Computed values

[r2SCAN+rVV10] orthorhombic Cs2HgBr (Cmcm, no. 63): N(E_F) = 0.49 per eV per atom
[r2SCAN] tetragonal NdNi2Sb2 (I4/mmm, no. 139): N(E_F) = 0.35 per eV per atom
[r2SCAN] Mg4RhPtIn2 (P-6m2): N(E_F) = 0.47 per eV per atom
[r2SCAN] hexagonal RbAu5 (P6/mmm, no. 191): N(E_F) = 0.22 per eV per atom
[r2SCAN] tetragonal Y2Pt3ZnGe4 (P-4m2, no. 115): N(E_F) = 0.27 per eV per atom
[r2SCAN] monoclinic ScHf2Fe4Si4 (C2/m, no. 12): N(E_F) = 0.21 per eV per atom
[r2SCAN] triclinic La3IrPd (P-1, no. 2): N(E_F) = 0.90 per eV per atom
[r2SCAN] orthorhombic ScIr6Ga5 (Immm, no. 71): N(E_F) = 0.28 per eV per atom
[r2SCAN+rVV10] tetragonal La2GaSb4 (P-4m2, no. 115): N(E_F) = 0.27 per eV per atom
[r2SCAN] tetragonal BaRhN (P4_2/mmc, no. 131): N(E_F) = 0.35 per eV per atom
[r2SCAN] trigonal Ti2Rh3Sn (P-3m1, no. 164): N(E_F) = 0.73 per eV per atom
[r2SCAN] hexagonal YPtP (P6_3/mmc, no. 194): N(E_F) = 0.42 per eV per atom
[r2SCAN] monoclinic CmIrO4 (P2_1/c, no. 14): N(E_F) = 0.29 per eV per atom
[r2SCAN] tetragonal PtAu2Zn (P4mm, no. 99): N(E_F) = 0.28 per eV per atom
[r2SCAN] rhombohedral Mn3VS6 (R3, no. 146): N(E_F) = 0.31 per eV per atom
[r2SCAN] trigonal Au2ZnGa2 (P-3m1, no. 164): N(E_F) = 0.24 per eV per atom